bare TiN(100), reaction MoCl5 → MoCl4* + Cl* at a full inhibitor layer of phenol (bound by phenol → C6H5O* + ½ H2; 5.6 per nm²), less one molecule per cell,, 1.78 nm² cell, gas at 10 Pa / transition-state theory on r2SCAN+rVV10 (remark: not checked against measurements; each molecule is taken to wait as the bound ion; from a constrained structure, not a true saddle; its electronic state is in doubt; the adsorbed precursor is ionized, so this holds only at about one per cell; the top may be a constrained point on the way into the layer; with estimated vibrations) / Arrhenius activation energy E$_{a}$ with the adsorbed state as initial state, T = 400 °C: 1.52 eV / log10 of the attempt frequency for reaction from the adsorbed state in s⁻¹ at 400 °C: 11.2 / log10 k$_{fwd}$ (k$_{fwd}$ in s⁻¹, adsorbed reactant) at 400 °C: -0.2
clean (110) surface of tungsten, reaction MoCp2H2 → C10H11Mo* + H* (by C-H scission; MoCp2H2 = bis(cyclopentadienyl)dihydridomolybdenum) at a full inhibitor layer of butanethiol (bound by BuSH → C4H9S* + ½ H2; 6.1 per nm²), in-plane cell area 1.48 nm² / optB88-vdW//r2SCAN+rVV10 (remark: not checked against measurements; from a constrained structure, not a true saddle) / apparent barrier (transition state vs. separated reactants): 5.78 eV / surface reaction barrier starting from the adsorbed state: 6.28 eV
amorphous SiO$_{2}$ with 4.1 OH/nm², HfCl4 adsorbed on a full inhibitor layer of (dimethylamino)dimethyl(3,3,3-trifluoropropyl)silane (bound by SiMe2(C2H4CF3)(NMe2) + H* → SiC5H10F3* + C2H7N; 2.1 per nm²), surface cell area 1.45 nm², p = 10 Pa / transition-state theory on optB88-vdW//r2SCAN+rVV10 (remark: not checked against measurements; one patch of a glass that a learned potential made; the slab has a lower form; with estimated vibrations) / lg θ$_{eq}$ for molecular adsorption at 250 °C, with no reactions considered: -6.2
clean (111) surface of copper, reaction Ru(chd)(CO)3 → Ru(chd)(CO)2* + CO* (Ru(chd)(CO)3 = tricarbonyl(1,3-cyclohexadiene)ruthenium) at a full inhibitor layer of butanethiol (bound by BuSH → C4H9S* + ½ H2; 6.1 per nm²), less one molecule per cell,, in-plane cell area 1.48 nm² / r2SCAN+rVV10 / Ru–C distance of the forming or breaking bond in the activated complex: 2.64 Å / Ru–Cu distance of the forming or breaking bond in the activated complex: 2.81 Å / C–Cu distance of the forming or breaking bond in the activated complex: 1.87 Å
amorphous HfO$_{2}$ with 6.7 OH/nm², reaction [C5H7O2]* + Hf(MeCp)2Me2 → Me* + [C5H7O2]Hf(MeCp)2Me* (Hf(MeCp)2Me2 = dimethylbis(methylcyclopentadienyl)hafnium) at a full inhibitor layer of acetylacetone (enol) (bound by Hacac + OH* → C5H7O2* + H2O; 3.3 per nm²), surface cell area 1.19 nm², p = 10 Pa / transition-state theory on HSE06-D3(BJ)//r2SCAN+rVV10 (remark: not checked against measurements; from a constrained structure, not a true saddle; one patch of a glass that a learned potential made; the final products' energy is unknown; with estimated vibrations) / log₁₀ of the net reaction rate per surface site (s⁻¹) at 150 °C, side reactions ignored: -31.0 / log₁₀ of the net reaction rate per surface site (s⁻¹) at 250 °C, side reactions ignored: -25.7 / log₁₀ of the net reaction rate per surface site (s⁻¹) at 350 °C, side reactions ignored: -22.0
clean (0001) surface of ruthenium, reaction Ru(tmm)(CO)3 → C7H5O3Ru* + H* (by C-H scission; Ru(tmm)(CO)3 = tricarbonyl(trimethylenemethane)ruthenium) at a full inhibitor layer of diethyl disulfide (bound by Et2S2 → 2 C2H5S*; 2.5 per nm²), in-plane cell area 1.57 nm² / r2SCAN+rVV10 (remark: an unconfirmed saddle; the inhibitors move aside, over an unknown barrier) / QTAIM charge of the reacting Ru atom at the transition state: 0.13 e / QTAIM charge of the reacting C atom at the transition state: -0.32 e / QTAIM charge of the reacting H atom at the transition state: -0.06 e